Computed values

Formula  Theory  Remark  ΔE_O [eV]
+2% strained Pt(111) at 10000 Pa and 350 °C  RPBE  counted from water less hydrogen  1.34
Os(0001) (T = 160 °C, p = 10000 Pa)  Ours   (PBE)  counted from water less hydrogen  -0.06
Pt/Ru(0001) under +1% strain at 300 °C and 3000 Pa  Ours   (PBE)  counted from water less hydrogen  1.85
Pt/Rh(111) under +0.5% strain at 250 °C and 10000 Pa  RPBE  counted from water less hydrogen  1.98